Computed values

Formula & Case & Method & Remark & Result \\
\hline
cubic In₂O₃ (Ia-3) doped with 1.9×10²¹ cm⁻³ Ce (6.25% of the In sites) & r2SCAN cell dimensions of the dopant-free crystal, periodic neutral dopants on 6-coordinate sites with O ligands, local point group 2, spin-orbit effects excluded & HSE06 on r2SCAN geometries & not checked against measurements; another form is close in energy, and other methods may prefer it; dopant states pin the Fermi level, so the carrier count is an estimate & doped-to-undoped conduction band velocity ratio at the filling level for one electron per dopant, corrected for supercell band folding 1; spectral weight of the unfolded conduction band at the hypothetical E_F for n = N_dopant 93 %; Ce-projected weight of the conduction band at the E_F expected for one electron per dopant 1.1 %; projected weight of the undoped conduction band on the atom to be replaced, at the level one electron per dopant would reach 3.2 % \\
rhombohedral (R3m) InGaZnO₄ in which 4% of the Ga is replaced by Nb ([Nb] = 4.9×10²⁰ cm⁻³) & non-SOC calculation, crystal with distinct Ga and Zn layers, ordered array of charge-neutral dopants, local symmetry C_s, undoped lattice constants from r2SCAN & LAK on r2SCAN geometries & not checked against measurements & v_doped/v_undoped (band velocity at the Fermi surface, supercell folding corrected) 0.98; spectral weight retained by the unfolded band at E_F 97 %; fraction of the band's weight on niobium at the Fermi surface 0.8 %; percentage contribution of the replaced atom to the undoped band at the Fermi level 0.6 % \\
InN in the P63mc structure containing 4.5×10²⁰ carbon impurities per cubic centimeter on 1.39% of the indium lattice positions & periodic charge-neutral dopants, lattice of the undoped crystal from r2SCAN, site point group m, no spin-orbit coupling & LAK on r2SCAN geometries & not checked against measurements & v_doped/v_undoped (band velocity at the Fermi surface, supercell folding corrected) 0.97; spectral weight retained by the unfolded band at E_F 91 %; fraction of the band's weight on carbon at the Fermi surface 0.5 %; percentage contribution of the replaced atom to the undoped band at the Fermi level 0.6 % \\
Sc-substituted InAs (F-43m, 3.12% Sc occupancy on the In site, 5.6×10²⁰ cm⁻³) & neutral dopant repeated periodically, cell clamped at the dopant-free r2SCAN+rVV10 lattice, SO coupling ignored & r²SCAN & not checked against measurements & doped-to-undoped conduction band velocity ratio at the filling level for one electron per dopant, corrected for supercell band folding 0.89; spectral weight of the unfolded conduction band at the hypothetical E_F for n = N_dopant 86 %; Sc-projected weight of the conduction band at the E_F expected for one electron per dopant 4.2 %; projected weight of the undoped conduction band on the atom to be replaced, at the level one electron per dopant would reach 2.0 % \\
GaAlAs₂ in the P-4m2 structure with 6.25% substitution of Al by C (6.8×10²⁰ cm⁻³) & ordered alloy, neutral dopants in a periodic supercell, undoped r2SCAN lattice parameters, without SOC & r²SCAN & not checked against measurements & doped-to-undoped conduction band velocity ratio at the filling level for one electron per dopant, corrected for supercell band folding 0.90; spectral weight of the unfolded conduction band at the hypothetical E_F for n = N_dopant 81 %; C-projected weight of the conduction band at the E_F expected for one electron per dopant 5.0 %; projected weight of the undoped conduction band on the atom to be replaced, at the level one electron per dopant would reach 0.9 % \\
F-43m ZnTe with [I_Te] = 1.1×10²¹ cm⁻³ (6.25% of Te sites) & neutral dopant repeated periodically, cell clamped at the dopant-free r2SCAN+rVV10 lattice, SO coupling ignored & LAK on r2SCAN geometries & not checked against measurements & v_doped/v_undoped (band velocity at the Fermi surface, supercell folding corrected) 0.97; spectral weight retained by the unfolded band at E_F 95 %; fraction of the band's weight on iodine at the Fermi surface 3.8 %; percentage contribution of the replaced atom to the undoped band at the Fermi level 2.8 % \\
In2O3 (Ia-3) with I on 4.17% of the O sites (1.9×10²¹ cm⁻³) & periodic array of neutral dopants, at the undoped r2SCAN lattice, no spin-orbit coupling & r²SCAN & not checked against measurements & v_doped/v_undoped (band velocity at the Fermi surface, supercell folding corrected) 0.97; spectral weight retained by the unfolded band at E_F 87 %; fraction of the band's weight on iodine at the Fermi surface 3.2 %; percentage contribution of the replaced atom to the undoped band at the Fermi level 1.9 % \\
Be-substituted GaSb (F-43m, 1.56% Be occupancy on the Ga site, 2.7×10²⁰ cm⁻³) & neutral dopant repeated periodically, cell clamped at the dopant-free r2SCAN+rVV10 lattice, SO coupling ignored & LAK on r2SCAN geometries & not checked against measurements & v_doped/v_undoped (band velocity at the Fermi surface, supercell folding corrected) 0.99; spectral weight retained by the unfolded band at E_F 99 %; fraction of the band's weight on beryllium at the Fermi surface 0.4 %; percentage contribution of the replaced atom to the undoped band at the Fermi level 0.4 % \\
Y-substituted InGaZnO₄ (R3m, 11.1% of the In sublattice, 1.4×10²¹ cm⁻³) & layered Ga/Zn ordering, periodically repeated neutral impurities, r2SCAN lattice of the pure host crystal, spin-orbit coupling not included & LAK on r2SCAN geometries & not checked against measurements & doped-to-undoped conduction band velocity ratio at the filling level for one electron per dopant, corrected for supercell band folding 1; spectral weight of the unfolded conduction band at the hypothetical E_F for n = N_dopant 96 %; Y-projected weight of the conduction band at the E_F expected for one electron per dopant 0.8 %; projected weight of the undoped conduction band on the atom to be replaced, at the level one electron per dopant would reach 2.9 % \\
CdTe (F-43m) with Br on 1.56% of the Te sites (2.3×10²⁰ cm⁻³) & periodic array of neutral dopants, at the undoped r2SCAN+rVV10 lattice, no spin-orbit coupling & TASK on r2SCAN geometries & not checked against measurements & v_doped/v_undoped (band velocity at the Fermi surface, supercell folding corrected) 0.98; spectral weight retained by the unfolded band at E_F 91 %; fraction of the band's weight on bromine at the Fermi surface 1.1 %; percentage contribution of the replaced atom to the undoped band at the Fermi level 0.8 % \\
C-substituted AlAs (F-43m, 3.12% C occupancy on the As site, 6.8×10²⁰ cm⁻³) & without spin-orbit coupling, periodic arrangement of neutral dopant atoms, undoped bulk r2SCAN cell dimensions & TASK on r2SCAN geometries & not checked against measurements & v_doped/v_undoped (band velocity at the Fermi surface, supercell folding corrected) 0.98; spectral weight retained by the unfolded band at E_F 93 %; fraction of the band's weight on carbon at the Fermi surface 1.1 %; percentage contribution of the replaced atom to the undoped band at the Fermi level 2.6 % \\
Cl-substituted ZnSe (F-43m, 3.12% Cl occupancy on the Se site, 6.9×10²⁰ cm⁻³) & without spin-orbit coupling, periodic arrangement of neutral dopant atoms, undoped bulk r2SCAN cell dimensions & r²SCAN & not checked against measurements & v_doped/v_undoped (band velocity at the Fermi surface, supercell folding corrected) 0.97; spectral weight retained by the unfolded band at E_F 92 %; fraction of the band's weight on chlorine at the Fermi surface 2.8 %; percentage contribution of the replaced atom to the undoped band at the Fermi level 1.7 % \\
2H-phase MoS₂ (P63/mmc) with 6.25% substitution of Te for S (dopant density 2.3×10²¹ cm⁻³) & neutral dopants periodically arranged in the layered bulk, cell fixed to the undoped r2SCAN+rVV10 one, spin-orbit interaction omitted & HSE06 on r2SCAN+rVV10 geometries & not checked against measurements & doped-to-undoped conduction band velocity ratio at the filling level for one electron per dopant, corrected for supercell band folding 1.11; spectral weight of the unfolded conduction band at the hypothetical E_F for n = N_dopant 89 %; Te-projected weight of the conduction band at the E_F expected for one electron per dopant 4.0 %; projected weight of the undoped conduction band on the atom to be replaced, at the level one electron per dopant would reach 1.8 % \\
Ge-substituted InAlP₂ (P-4m2, 12.5% of the Al sublattice, dopant concentration 1.4×10²¹ cm⁻³) & ordered alloy, neutral dopants in a periodic supercell, undoped r2SCAN lattice parameters, without SOC & r²SCAN & not checked against measurements & doped-to-undoped conduction band velocity ratio at the filling level for one electron per dopant, corrected for supercell band folding 0.96; spectral weight of the unfolded conduction band at the hypothetical E_F for n = N_dopant 94 %; Ge-projected weight of the conduction band at the E_F expected for one electron per dopant 9.3 %; projected weight of the undoped conduction band on the atom to be replaced, at the level one electron per dopant would reach 2.5 % \\
AlAs (F-43m) with C on 1.56% of the As sites (3.4×10²⁰ cm⁻³) & periodic array of neutral dopants, at the undoped r2SCAN lattice, no spin-orbit coupling & TASK on r2SCAN geometries & not checked against measurements & v_doped/v_undoped (band velocity at the Fermi surface, supercell folding corrected) 0.98; spectral weight retained by the unfolded band at E_F 97 %; fraction of the band's weight on carbon at the Fermi surface 0.9 %; percentage contribution of the replaced atom to the undoped band at the Fermi level 1.3 % \\
N-substituted ZnTe (F-43m, 3.12% N occupancy on the Te site, 5.6×10²⁰ cm⁻³) & neutral dopant repeated periodically, cell clamped at the dopant-free r2SCAN+rVV10 lattice, SO coupling ignored & LAK on r2SCAN geometries & not checked against measurements & v_doped/v_undoped (band velocity at the Fermi surface, supercell folding corrected) 0.95; spectral weight retained by the unfolded band at E_F 90 %; fraction of the band's weight on nitrogen at the Fermi surface 1.0 %; percentage contribution of the replaced atom to the undoped band at the Fermi level 2.6 % \\
F-43m ZnSe with [Br_Se] = 1.4×10²¹ cm⁻³ (6.25% of Se sites) & without spin-orbit coupling, periodic arrangement of neutral dopant atoms, undoped bulk r2SCAN cell dimensions & TASK on r2SCAN geometries & not checked against measurements & v_doped/v_undoped (band velocity at the Fermi surface, supercell folding corrected) 0.99; spectral weight retained by the unfolded band at E_F 96 %; fraction of the band's weight on bromine at the Fermi surface 3.2 %; percentage contribution of the replaced atom to the undoped band at the Fermi level 2.7 % \\
cubic BN (F-43m) with Ge/(Ge+B) = 6.25% (5.3×10²¹ cm⁻³) & without spin-orbit coupling, periodic arrangement of neutral dopant atoms, undoped bulk r2SCAN cell dimensions & HSE06 on r2SCAN geometries & not checked against measurements & v_doped/v_undoped (band velocity at the Fermi surface, supercell folding corrected) 1.04; spectral weight retained by the unfolded band at E_F 94 %; fraction of the band's weight on germanium at the Fermi surface 14 %; percentage contribution of the replaced atom to the undoped band at the Fermi level 4.0 % \\